DFT results

Crystal  Case  Theory  Remark  Result
underdense amorphous InGaZnO4 of density 5.24 g/cm³  O atom (neighbours Ga at 1.92 Å (which has 4 O), Ga at 1.94 Å (4 O), Zn at 2.00 Å (3 O), Zn at 2.34 Å (4 O); 2.68 Å from the defect) at an O vacancy (charge 0; the missing O was bonded to 2 In and 2 Zn; nearest metals In at 1.7 Å, Zn at 1.9 Å, In at 2.1 Å, Zn at 2.1 Å and Ga at 3.4 Å)  LAK on r²SCAN geometries  such values missed their lab check; a learned potential made the glass  nuclear quadrupole coupling constant C_Q of ¹⁷O 3.21 MHz; ηQ 0.41
amorphous SiO2 surface bearing 4.1 OH groups per nm²  MoCl5 adsorbed on a full inhibitor layer of butyltrihydroxysilane (bound by Si(nBu)(OH)3 + H* → SiC4H11O2* + H2O; 2.8 per nm²), less one molecule per cell,, 1.45 nm² supercell  HSE06-D3(BJ)//r²SCAN+rVV10  not checked against measurements; one patch of a glass that a learned potential made; the slab has a lower form  molecular ΔE_ads (negative for binding) -1.45 eV